| Compound | Case | Method | Remark | Result |
|---|---|---|---|---|
| SiHCl3_ad on the Si termination of tetragonal MoSi2(112) already bearing Cl adatoms at an areal density of 8.1 nm⁻² | lateral cell area: 1.24 nm² | rev-vdW-DF2 | the surface itself rearranges; the layer has a lower arrangement that the search missed; may include a further rebuilding of the surface | longest chlorine-silicon bond length in the adsorbate 2.05 Å; d_Si–H of the adsorbed species 1.48 Å |
| SiH2Cl2 adsorbed on a silicon-terminated C54 TiSi2(111) surface already carrying 10.3 CH3 per square nanometer | lateral cell area: 1.36 nm² | rev-vdW-DF2 | the surface itself rearranges; the layer rearranges into a lower form than its reference; an adsorbed state may be short-lived; the layer has a lower arrangement that the search missed; may include a further rebuilding of the surface | longest chlorine-silicon bond length in the adsorbate 2.06 Å; d_Si–H of the adsorbed species 1.48 Å |
| SiH2Cl2(ads) on NiSi2(111) (Si-term., 7.8 CO/nm² preadsorbed) | lateral cell area: 1.15 nm² | rev-vdW-DF2 | the surface itself rearranges; the layer rearranges into a lower form than its reference; an adsorbed state may be short-lived; the layer has a lower arrangement that the search missed; the layer is metastable | longest chlorine-silicon bond length in the adsorbate 2.08 Å; d_Si–H of the adsorbed species 1.48 Å |
| Si2Cl6 on Si-terminated TaSi2(10-12) with 11.8 preadsorbed Si atoms per nm² | lateral cell area: 1.53 nm² | rev-vdW-DF2 | - | longest chlorine-silicon bond length in the adsorbate 2.06 Å; d_Si–Si of the adsorbed species 2.37 Å |